amorphous indium zinc oxide with an atomic In:Zn ratio of 1:1, O atom (bonded to 1 In and 3 Zn; 3.49 Å from the defect) at interstitial H (charge +1; as a hydroxyl; nearest metals Zn at 2.5 Å, In at 2.6 Å, In at 2.6 Å, Zn at 2.6 Å and Zn at 2.9 Å)
functional: r²SCAN
remark: not checked against measurements; a learned potential made the glass; includes a lasting rearrangement of the glass; without the cell's charged background, about 0.2 eV higher per unit of positive charge; with the core hole its sign may differ
initial-state O 1s binding-energy shift (relative to its element's mean in the defect-free film): 0.35 eV
initial-state O 1s binding-energy shift (relative to the same atom without the defect): -0.04 eV

amorphous In-Ga-Zn oxide (In:Ga:Zn = 2:2:1), O atom (bonded to 3 In and 1 Zn at 2.12 to 2.34 Å), defect-free, quenched sample 2
functional: LAK on r2SCAN geometries
remark: such values missed their lab check; a learned potential made the glass
quadrupole coupling C_Q of ¹⁷O: -2.45 MHz

dehydrated amorphous SiO2 with strained, exposed Si sites and 1.4 free OH/nm², C atom (bonded to 3 H and C; C-C 1.47 Å) of intact adsorbed acetone, surface coverage 0.69 nm⁻²
functional: HSE06 ΔSCF on r2SCAN+rVV10 geometries
remark: not checked against measurements; one small patch, and a learned potential made the glass; the surface is metastable, as it has a lower form; at best metastable, as a reacted form is lower
core-level C 1s binding-energy shift (relative to C bonded to 3 H and C in gaseous acetone): 0.71 eV

silicon (100) surface in the 2×1 reconstruction with one hydrogen atom at each end of every dimer, etch step (*Si)2(*SiH)SiF + HF(g) + H2O(g) → (*Si)2SiF2 + *SiH2 + H2O(g) (HF breaking the Si-Si dimer bond, with H2O as the proton's relay; biaxially strained by -2%), 1.14 nm² surface cell
functional: transition-state theory on HSE06-D3(BJ)//r2SCAN+rVV10 with a ωB97M-V cluster correction
remark: r2SCAN+rVV10 missed its lab check on barriers
log10 of the rate constant of crossing the barrier in s⁻¹ (from the adsorbed state, 25 °C): -7.3
log10 of the rate constant of crossing the barrier in s⁻¹ (from the adsorbed state, 250 °C): 0.5
log10 of the rate constant of crossing the barrier in s⁻¹ (from the adsorbed state, 600 °C): 4.6

tungsten cluster (n = 3) on a bare GaN(10-10) substrate, no chemical reaction with the support
functional: GGA-PBEsol
remark: the same calculation in r2SCAN+rVV10 missed its lab check
energy of the heaped or upright form less the flat-lying form: 0.95 eV

reaction AlF* + H* → Al* + HF* on Al/Ir-terminated IrAl(110)
functional: rev-vdW-DF2
remark: this method puts whole depositions too far uphill
reaction energy (each species adsorbed separately): 2.59 eV

the gas-phase dissociation Si(NMe2)(OEt) → Si(NMe2) + OEt
functional: r2SCAN-D4//ωB97X-D3(BJ)
remark: not checked against measurements; a structure keeps a stray imaginary mode
bond dissociation energy at 0 K: 4.28 eV

polar orthorhombic (Pca21) HfO2 with V on 6.25% of the cation sites and N on 3.12% of the anion sites, zero stress, single Hf30V2O62N2 SQS cell, homogeneous polarization switching with polar and spacer layers interchanged
functional: r2SCAN+rVV10
volume per cation site (at the transition state): 34.76 Å³
computed band gap (at the transition state): 2.69 eV

vapor-phase conversion of TiCl4 and SiH2I2 into TiCl3I and SiH2ClI by exchange of ligands
functional: transition-state theory with Eckart tunneling on PBE0-D3(BJ)//ωB97X-D3(BJ)
remark: not checked against measurements
log10 of the rate constant in cm³ molecule⁻¹ s⁻¹ (100 °C, high-pressure limit): -27.7
log10 of the rate constant in cm³ molecule⁻¹ s⁻¹ (200 °C, high-pressure limit): -25.0
log10 of the rate constant in cm³ molecule⁻¹ s⁻¹ (300 °C, high-pressure limit): -23.2
log10 of the rate constant in cm³ molecule⁻¹ s⁻¹ (400 °C, high-pressure limit): -21.9

vapor-phase elimination of atomic H from GeHI3 to give GeI3
functional: PBE0-D3(BJ)//ωB97X-D3(BJ)
remark: not checked against measurements
bond dissociation energy at 0 K: 2.80 eV

shorted metal-insulator-metal capacitor with MoSi2(110) electrodes and a wurtzite GaN(0001) dielectric, 8 cation planes thick, tetragonal MoSi2 strained to fit the film, single domain
functional: r2SCAN+rVV10
remark: not checked against measurements; the electrode is strained by up to 5.8%; an electrode reconstructed; an interface reacted
out-of-plane electric field in the film (negative if it opposes the polarization): 3.6 MV/cm

the gas-phase dissociative ionization e⁻ + c-C4H7F → C4H6F⁺ (SMILES F[C]1CCC1) + H + 2 e⁻, parent molecule: fluorocyclobutane
functional: CCSD(T)//ωB97X-D3(BJ)
thermochemical threshold energy at 0 K: 11.32 eV